HgZnSe2 (Cm), Pm order with 50% unlike pairs by hybrid DFT (HSE06) => computed band gap Eg 0.76 eV
CsKTl2Pb2 (#99) by HSEsol => computed band gap Eg 0.00 eV